Computed values

| crystal | system | functional | distance between Ni and its nearest neighbor Se in the +2 charge state [angstrom] | distance between Ni and its nearest neighbor Se in the +1 charge state [angstrom] |
|---|---|---|---|---|
| wurtzite CdSe | Ni interstitial defect | HSE06 | 2.38 | 2.34 |